Calculated properties

hybrid DFT (HSE06) predicts that substitutional chlorine on the arsenic site (Cl_As) in cubic GaAs (charge +1, spin 1/2, about C3v symmetry, nucleus: Cl with 3 Ga at 2.58 to 2.60 Å, part of the defect, 3.04 Å from the atom with the most spin) (remark: this charge is never the stable one; the isotropic part lacks core polarization; in a test radical the isotropic part was over 25% off the all-electron value) has a ³⁵Cl isotropic hyperfine coupling constant of 132 MHz and an A_aniso(³⁵Cl) (A∥ = A_iso + 2A_aniso) of 6.77 MHz.
DD-PBE0 on HSE06 geometries gives Cl on C's site next to a vacancy of Si in 4H-SiC (P63mc) (4H polytype, charge 0, spin 1/2, on the hexagonal site of C and the quasi-cubic site of Si, about C1 symmetry, nucleus: Cl with 3 Si at 2.26 to 2.28 Å, part of the defect, 3.02 Å from the atom with the most spin) (remark: the isotropic part lacks core polarization) a ³⁵Cl isotropic hyperfine coupling constant of -5.38 MHz and an A_aniso(³⁵Cl) (A∥ = A_iso + 2A_aniso) of 0.66 MHz.
r²SCAN on HSE06 geometries predicts that Cl on C's site in C (Fd-3m) (charge 0, spin 3/2, about C2v symmetry, nucleus: Cl with 4 C at 1.72 to 2.05 Å, part of the defect, 2.05 Å from the atom with the most spin) (remark: the ground state is unsure; the isotropic part lacks core polarization; in a test radical the isotropic part was over 25% off the all-electron value) has a ³⁵Cl isotropic hyperfine coupling constant of 360 MHz and an A_aniso(³⁵Cl) (A∥ = A_iso + 2A_aniso) of -15.7 MHz.
hybrid DFT (HSE06) gives substitutional chlorine on the oxygen site complexed with an oxygen vacancy (Cl_O–V_O) in monoclinic ZrO2 (P2_1/c, no. 14) (charge -2, spin 1/2, on the O site with 4 Zr at a mean 2.21 Å and the O site with 3 Zr at a mean 2.09 Å, about C1 symmetry, nucleus: Cl with 3 Zr at 2.41 to 2.59 Å and 3 O at 2.67 to 2.73 Å, part of the defect, 4.38 Å from the atom with the most spin) (remark: the isotropic part lacks core polarization; in a test radical the isotropic part was over 25% off the all-electron value) a ³⁵Cl isotropic hyperfine coupling constant of 0.45 MHz and an A_aniso(³⁵Cl) (A∥ = A_iso + 2A_aniso) of 0.29 MHz.